Simulation summary

1. 2H-CuAlO$_2$: HSE06 computed band-gap energy 3.6 eV
2. orthorhombic NbMoB$_4$ (Pmmm, orthorhombic): MACE-MPA-0 (machine-learned potential) arithmetic mean of the Voigt and Reuss shear moduli 169.2 GPa, VRH-averaged elastic modulus E 419.2 GPa
3. orthorhombic ordered WS$_{1.5}$Te$_{0.5}$ (Imm2, orthorhombic), uniaxially strained by +0.5% along [100]: PBE+D3(BJ) hole effective mass m$_h$* harmonically averaged over directions 1.782 m0, E(ε) − E(0) 0.279 meV per atom, uniaxial stress σ (positive in tension) 1.012 GPa
4. monoclinic Al$_3$As$_2$Sb (Cm, monoclinic): r²SCAN computed band-gap energy 1.4 eV